Calculations on a neutral Al vacancy in zinc-blende AlAs [F-43m] (32-atom cell) with DFT (PBEsol) (remark: doubtful: the moment doesn't fit the electron count, so bands are partly filled on this k-mesh) yield a net spin moment of the cell of 1.673 μB and a largest spin moment on one atom of 0.117 μB.
With DFT (PBE), we obtain for HgZnSiSe4 [I-4, tetragonal] a lattice constant a of 6.001 Å and a lattice constant c of 10.47 Å.
With HSE06@PBE, we obtain for Ba2F2BrCl [P4mm, tetragonal] a calculated widest gap near the Fermi level of 6.331 eV and a calculated gap between filled and empty levels of 6.331 eV.
With DFT (PBE), we obtain for a (110)-oriented surface of TaCoSb [F-43m, cubic] (6.3 Å thick) a mean distance to the nearest neighbour of 2.520 Å, a distance between the film's outermost nuclei of 4.616 Å and a shortest distance between two atoms of 2.451 Å.
Calculations on HfTiMo2S4Te4 [P3m1] with PBE+D3(BJ) yield an energy of formation of -0.78 eV/atom.
With PBE0@PBE, we obtain for a (100)-oriented surface of ordered Sn0.5Si0.5O2 [P-421m, tetragonal] (4.5 Å thick) an ionization energy of 9.68 eV.
Calculations on Sn2SiGeO8 [Pmmm, orthorhombic] with BLYP yield a bulk modulus of 157 GPa.
With DFT (PBEsol), we obtain for a (010)-oriented surface of InGaPAs [Cm, monoclinic] (10.2 Å thick) a mean distance to the nearest neighbour of 2.424 Å, a distance between the film's outermost nuclei of 8.872 Å and a shortest distance between two atoms of 2.323 Å.
Calculations on Ge2Sb2Se2Te3 [Cm, monoclinic] with DFT (PBEsol) yield an energy of formation of -0.11 eV/atom.
Calculations on MgHg2ZnTe4 [I-4] with PBE+D3(BJ) yield a bulk modulus of 41 GPa.
With r2SCAN meta-GGA, we obtain for a 2D sheet of VSnSe4 [P2/m, monoclinic] (1L) (remark: doubtful) a net moment of 0.16 μB/atom.
With DFT-LDA, we obtain for neutral V_In (site 1 of 2) in In2GaP3 [P3m1, trigonal] (24 atoms/cell) a calculated widest gap near the Fermi level of 0.291 eV and a calculated gap between filled and empty levels of 0.000 eV.